DFT results

Crystal & Symmetry & Case & Functional & Result \\
\hline
As point defect in the Al22Ga14N36 host & - & - & HSE06 configuration-coordinate curves (equal parabolas), with PBE+U band edges corrected to HSE06 & h⁺ capture barrier 0.201 eV \\
Hf3Nb2Ga3 & P63/mcm & (10-10) surface & r2SCAN & surface energy γ 2.1 J m-2 \\
NaLaTi2O6 & Pmn21 & - & r2SCAN & net magnetic moment μ 0.0 μB/atom \\
In2Ga2Sn5S16 & P-3m1 & - & HSE06+D3 & theoretical E_g^dir 0.87 eV; volumetric mass density 4.52 g cm⁻³; energy above the convex hull of competing phases 19 meV per atom \\